## PtFe (Imm2, no. 44), +1.8% shear strain between [100] and [010]
MACE-MPA-0 (machine-learned potential) results
elastic strain energy: 1.782 meV/atom
shear stress τ: 2.248 GPa

## Sn2NiAg5 (Pm, no. 6), -0.5% biaxial strain in the (100) plane
DFT (PBEsol) results
lattice constant a: 5.021 Å
b: 4.623 Å
c lattice constant: 5.891 Å
volumetric mass density: 10.15 g/cm^3
mean nearest-neighbour distance: 2.800 Å
distance from tin to the closest atom in its first coordination shell: 2.761 Å